DFT results

## rhombohedral NiSnBr₆ (R3)
rev-vdW-DF2 results
largest spin moment on one atom: 1.333 μB

## rhombohedral CrFeO₃ (R3̄)
DFT (PBEsol) results
largest spin moment on one atom: 3.684 μB

## B1 PbSe, neutral missing Pb atom (v_Pb), 32 atoms/cell
DFT (PBEsol) results
largest spin moment on one atom: 0.000 μB

## hexagonal K₃P (P6₃/mmc), neutral missing K atom (v_K) (9-fold site), 24 atoms/cell
SCAN results
largest spin moment on one atom: 0.106 μB